Computed values

binary-encounter-Bethe (BEB) theory on Hartree-Fock orbitals with an ωB97M-V threshold predicts that gaseous CF2ClCF2Cl (name: 1,2-dichlorotetrafluoroethane) (remark: not checked against measurements) has a σ_ion (total, electron impact, 15 eV) of 0.442 Å², a σ_ion (total, electron impact, 20 eV) of 2.10 Å², a σ_ion (total, electron impact, 30 eV) of 5.65 Å², a σ_ion (total, electron impact, 50 eV) of 9.61 Å², a σ_ion (total, electron impact, 70 eV) of 11.1 Å² and a σ_ion (total, electron impact, 100 eV) of 11.6 Å². DFT (r2SCAN) predicts that an O vacancy (charge +1; the missing O was bonded to 2 In and 1 Zn; nearest metals In at 2.1 Å, In at 2.3 Å, Zn at 2.3 Å, In at 3.0 Å and In at 3.2 Å) in In-Ga-Zn oxide (amorphous, 2:1:3 metal atomic ratio) (remark: not checked against measurements; a learned potential made the glass; this form is never the stable one in HSE06) has a standard deviation of the full EPR spectrum due to In, Ga and H hyperfine splittings of 341.5 mT, a standard deviation of the full EPR spectrum due to In, Ga and H hyperfine splittings excluding the largest-contributing nucleus of 20.4 mT and a spin-density participation ratio normalised to a cell of about 160 atoms of 0.051.